Within a mean-field microkinetic model on rev-vdW-DF2 (worse than guessing on published processes), AB-type thermal ALD of MoSi<sub>2</sub> on silicon-terminated hexagonal MoSi<sub>2</sub>(10-11) (A = MoCl<sub>4</sub>, B = Si<sub>2</sub>H<sub>6</sub>) (doses: 10 Pa for 2 s then 100 Pa for 10 s, with 5 s purges) (remark: this model missed its lab check; some by-products' volatility is assumed; saturation is unsure, as dense layers rebuild the surface; self-limited growth) is found to have a net Mo growth per cycle (200 °C) of 2.5 atoms/nm² and a net Si growth per cycle (200 °C) of 5.0 atoms/nm². Within PBEsol on HSE06 geometries, Zr at the Al position paired with Zr at the Al position in wurtzite aluminium nitride (P6<sub>3</sub>mc, hexagonal) (charge -1, spin 1/2, about Cs symmetry, nucleus: Al with 4 N at 1.88 to 1.90 Å, 5.4 Å from the atom with the most spin, mean of 2 alike) is found to have a quadrupole coupling eQVzz/h of ²⁷Al of 1.65 MHz and a net spin on the atom (in its Voronoi cell) of 0.002 electrons. gaseous FeMe2 (name: dimethyliron) was studied in binary-encounter-Bethe (BEB) theory on G0W0 levels//ωB97X-D3(BJ) (remark: not checked against measurements), where its peak total electron-impact ionization cross section equals 10.5 Å² and its electron energy at the peak of the ionization cross section equals 77 eV. O-deficient, La-doped monoclinic Hf<sub>0.25</sub>Zr<sub>0.75</sub>O<sub>2</sub> (P21/c), 6.25% of cation sites holding La and 1.56% of O sites empty for charge neutrality (fully relaxed, single Zr<sub>23</sub>Hf<sub>7</sub>La<sub>2</sub>O<sub>63</sub> SQS) was studied in r2SCAN+rVV10, where its mean Bader charge of La equals 2.14 e, its mean Bader charge of Zr equals 2.68 e, its mean Bader charge of Hf equals 2.72 e and its mean Bader charge of O equals -1.35 e. A C atom (in CH4InO; bonded to 3 H and In) of the adsorbed product of the step O-InMe2* + H2O → O-InMe(OH)* + CH4 (earlier: InMe3 binds at O-H and loses Me as CH4) on hydroxylated rutile SnO2(110), with 4.7 terminal OH and 4.7 bridging OH per nm² (coverage 0.78 per nm²) was studied in r2SCAN ΔSCF on r2SCAN+rVV10 geometries (remark: its lab check passed, but had no case like this; the product may have lower forms), where its core-level C 1s binding energy (from the vacuum level of the adsorbate-free surface, calibrated to one measured line) equals 289.82 eV. Within DD-PBE0 on HSE06 geometries, Fe at the Ga position paired with In at the Ga position in β-gallium sesquioxide (C2/m, monoclinic) (charge +1, spin 2, on the Ga site with 6 O at a mean 2.00 Å and the Ga site with 6 O at a mean 2.00 Å, about C1 symmetry, nucleus: Ga with 4 O at 1.82 to 1.89 Å, 3.39 Å from the atom with the most spin) (remark: the ground state is unsure; the isotropic part lacks core polarization) is found to have an isotropic ⁶⁹Ga hyperfine coupling a of 8.49 MHz and an axial ⁶⁹Ga hyperfine coupling b (A∥ = a + 2b) of 0.87 MHz. Rh at the Si position in β-trisilicon tetranitride (P6<sub>3</sub>/m, hexagonal) (charge -1, spin 1, about C1 symmetry, nucleus: Si with 4 N at 1.66 to 1.75 Å, 3.11 Å from the atom with the most spin) was studied in r2SCAN on HSE06 geometries (remark: the isotropic part lacks core polarization), where its isotropic ²⁹Si hyperfine coupling a equals -6.86 MHz and its axial ²⁹Si hyperfine coupling b (A∥ = a + 2b) equals 0.61 MHz. An O atom (bonded to 3 In and 1 Ga at 1.87 to 2.47 Å) in non-crystalline In-Ga oxide of metal composition In:Ga = 1:2 (quenched sample no. 5, free of defects) was studied in r2SCAN with semicore states (remark: such values missed their lab check; a learned potential made the glass), where its quadrupole coupling C_Q of ¹⁷O equals 2.39 MHz. Within rev-vdW-DF2, an ordered monolayer of the thiol C6H6S (R-SH → RS* + H*, R = phenyl, H* on a surface anion) on uncovered (110) surface of TiO<sub>2</sub> with the rutile structure (remark: not checked against measurements; sensitive to the slab's thickness; a small difference, which magnifies errors; at one density or more, protons moved, so the layer isn't quite the equation's product) is found to have a reaction energy per added molecule (on going from 2.61 to 3.49 per nm², negative if favourable) of -0.8 eV. C at the Si position paired with Ge at the Si position in α-quartz silicon(IV) oxide (net magnetization 0 μB (q = 0), 1 μB (q = -1)) was studied in r²SCAN (remark: one charge is never the lowest (negative U); such energies were too low in their lab check), where its vertical photoionization energy (electron release from charge -1) equals 3.46 eV and its vertical emission energy if radiative (hole capture at charge -1) equals 3.15 eV. As at the N position paired with Li at the Ga position in wurtzite gallium mononitride (P6<sub>3</sub>mc, hexagonal) (charge -2, atom: Ga with 3 N at 1.96 Å and 1 As at 2.26 Å, 2.3 Å from the defect) was studied in HSE06 ΔSCF on r2SCAN geometries (remark: such values missed their lab check, which had only other elements), where its core-level Ga 2p binding-energy shift (relative to the perfect crystal) equals -1.05 eV. acid hydrolysis of the Si–N bond in the silicon nitride cluster model Si(NH<sub>2</sub>)<sub>3</sub>-NH<sub>2</sub> by H<sub>3</sub>O⁺ in aqueous solution (6 additional explicit H₂O, etchant at 1 mol L⁻¹, associative reaction path) was studied in ωB97M-V/C-PCM//B3LYP-D4 (remark: this method missed its lab check; in ωB97M-V/SMD it lies below a neighboring minimum, so is no barrier from that side), where its Gibbs energy of the second transition state relative to the separated reactants (H transfer, 25 °C) equals -15.7 kJ/mol and its Gibbs energy of the third transition state relative to the separated reactants (2 H transfers, 25 °C) equals -11.1 kJ/mol. Within ωB97M-V//r2SCAN+rVV10, NH<sub>2</sub> adsorbate on Ge(110) with a complete Ge–H termination layer (molecular adsorbate, areal density 0.74 nm⁻²) (remark: not checked against measurements; at best metastable, as a reacted form is lower in r2SCAN+rVV10; a bond of the surface opens) is found to have an adsorption energy (negative if bound) of -1.01 eV. A surface O atom (bonded to H and 3 In; 0.7 Å below the adsorbate-free surface's top heavy atom) beside reacted HCl (split into Cl (on In) and H (on O)) on fluorinated (111) surface of cubic bixbyite In<sub>2</sub>O<sub>3</sub> with 3.4 bridging F atoms per nm² (at a coverage of 0.56/nm²) was studied in HSE06 ΔSCF on r2SCAN+rVV10 geometries (remark: its lab check passed, but had no case like this; other products may be lower), where its core-level O 1s binding energy (from the vacuum level of the adsorbate-free surface, calibrated to one measured line) equals 538.17 eV and its core-level O 1s binding-energy shift (relative to the substrate's own line) equals 2.80 eV. the aqueous-phase oxidation of SiH(SiH<sub>3</sub>)(OH)-SiH<sub>3</sub> (a model cluster for silicon) by ClO⁻ at the Si-Si bond (one-step oxidation, [etchant] = 1 M, 3 extra explicit H2O) was studied in LC-ωPBE-D3(BJ)/SMD//B3LYP-D4 (remark: this method missed its lab check), where its Gibbs energy of the reactant complex relative to the separated reactants (25 °C) equals 15.3 kJ/mol, its Gibbs energy of the transition state relative to the separated reactants (2 Si-O bonds form, Si-Si breaks and O-Cl breaks, 25 °C) equals 45.3 kJ/mol and its Gibbs energy of the product complex relative to the separated reactants (25 °C) equals -476.2 kJ/mol. interstitial O at the interfaces of SiO<sub>2</sub> with both polar surfaces of 4H-SiC (5.0 Å into a-SiO<sub>2</sub> from interface 2 (C-face 4H-SiC(000-1)/SiO<sub>2</sub>), coordinated by 2 Si in charge state 0, by 2 Si in charge state -2) was studied in HSE06 (remark: one site in one model; its depth differs with its charge), where its net spin moment (charge state -1) equals 1 μB, its length of the O atom's shortest bond, to Si (charge state -1) equals 1.584 Å, its intrinsic atomic orbital (IAO) charge of the O atom (charge state -1) equals -0.89 e and its largest Hirshfeld spin of one atom, on O (charge state -1) equals 0.82 μB. An In atom (bonded to 6 O; 3.10 Å from the defect) at interstitial H (charge +1; as a hydroxyl; nearest metals In at 2.4 Å, In at 2.6 Å, Ga at 2.8 Å, In at 2.8 Å and In at 3.0 Å) in amorphous In-Ga oxide (In:Ga = 3:1) was studied in LAK on r2SCAN geometries (remark: such values missed their lab check, which had only other elements; a learned potential made the glass; includes a lasting rearrangement of the glass), where its quadrupole coupling C_Q of ¹¹⁵In equals -374 MHz. Au migration by the vacancy mechanism in ScAl (Pm-3m) (on Al's site, paired with a vacancy of Al) was studied in r²SCAN (remark: not checked against measurements; the whole cell distorts, so it may depend on the cell's size; an upper bound; activation energies built on it missed their lab check), where its migration barrier (in all three dimensions) equals 2.77 eV and its top of the highest hop in which the guest moves (above the lowest guest-vacancy pair) equals 1.86 eV. cleavage of SiH<sub>2</sub>Cl<sub>2</sub>* into SiH<sub>2</sub>Cl* + Cl* on a CoSi<sub>2</sub>(111) slab terminated by Si and pre-covered by 1.3 diisopropylacetamidinate per nm² (1.49 nm² cell, iPr-amd: N,N'-diisopropylacetamidinate) was studied in harmonic transition-state theory on RPBE//rev-vdW-DF2, where its log10 of the backward rate constant in s⁻¹ (300 °C, per site at unit coverages) equals -2.2 and its log10 of the reaction probability per collision from the gas (300 °C, if the layer doesn't block it) equals -23.2. Within HSE06 on r2SCAN geometries, an O atom (bonded to 1 In and 3 Zn; 2.53 Å from the defect) at interstitial H (charge -1; as H on metal; nearest metals Zn at 1.8 Å, In at 2.0 Å, In at 2.1 Å, Zn at 2.9 Å and Zn at 2.9 Å) in amorphous In-Zn oxide (In:Zn = 1:2) (remark: such values missed their lab check; a learned potential made the glass; usually not the lowest form at this charge; includes a lasting rearrangement of the glass) is found to have a quadrupole coupling C_Q of ¹⁷O of -3.18 MHz. the elementary step Ni(CH<sub>2</sub>CHCH<sub>2</sub>)<sub>2</sub>* → Ni(CH<sub>2</sub>CHCH<sub>2</sub>)* + CH<sub>2</sub>CHCH<sub>2</sub>* on NiSi(111) (Ni/Si termination) precovered with 5.2 I per nm² (in-plane cell area 1.16 nm²) was studied in optB88-vdW//rev-vdW-DF2 (remark: the same calculation in rev-vdW-DF2 missed its lab check on clean surfaces' barriers; the layer rearranges into a higher form than its reference, and a lower one may exist; the saddle has no imaginary mode on a rigid slab; the surface itself rearranges), where its activation barrier from the adsorbed reactant equals 0.20 eV. Within r²SCAN, an O atom (bonded to 4 In; 2.93 Å from the defect) at an O vacancy (charge +2; the missing O was bonded to 1 In and 3 Zn; nearest metals Zn at 1.8 Å, Zn at 2.0 Å, In at 2.7 Å, Zn at 2.7 Å and In at 3.3 Å) in non-crystalline In-Zn oxide of metal composition In:Zn = 2:1 (remark: not checked against measurements; a learned potential made the glass; without the cell's charged background, about 0.2 eV higher per unit of positive charge; with the core hole its sign may differ) is found to have an initial-state O 1s binding-energy shift (relative to its element's mean in the defect-free film) of 0.50 eV and an initial-state O 1s binding-energy shift (relative to the same atom without the defect) of 0.42 eV. SiHCl2 adsorbed on Si-terminated MnP-type RhSi(011) (axes b < a < c) precovered with 4.4 CH2CHCH2 per nm² (in-plane cell area 1.58 nm²) was studied in RPBE//rev-vdW-DF2 (remark: the same calculation in rev-vdW-DF2 missed its lab check on clean surfaces; the layer rearranges into a higher form than its reference, and a lower one may exist; an adsorbed state may be short-lived), where its change in adsorption energy from the clean surface (positive if weaker) equals 1.69 eV. Ge on La's site next to interstitial H in hexagonal La2O3 (P-3m1) (charge +1, spin 1/2, about Cs symmetry, nucleus: O with 1 Ge at 1.93 Å and 3 La at 2.53 to 2.58 Å, 1.93 Å from the atom with the most spin, mean of 2 alike) was studied in HSE06 (remark: this charge is never the stable one), where its isotropic ¹⁷O hyperfine coupling a equals -107 MHz, its axial ¹⁷O hyperfine coupling b (A∥ = a + 2b) equals -21.7 MHz, its quadrupole coupling eQVzz/h of ¹⁷O equals -4.60 MHz, its field-gradient asymmetry η equals 0.13, its net spin on the atom (in its Voronoi cell) equals 0.146 electrons and its net s spin on the atom (in its PAW sphere) equals 0.013 electrons.